Computed values

- Y2Co3RuSi2Ge2 (space group Pmm2), (1,1) superlattice: PET-OMat-S (machine-learned potential) elastic Debye temperature 427.6 K
- BGe2As (space group I-42d): PET-MAD-S 1.6 (machine-learned potential) elastic Debye temperature 417.9 K
- RuWCo2 (space group Pmm2), (1,1) superlattice: PET-OMat-S (machine-learned potential) elastic Debye temperature 432.0 K
- ordered NiPdGe0.5Si0.5 (space group P4mm), (1,1) superlattice: MACE-MPA-0 (machine-learned potential) elastic Debye temperature 310.9 K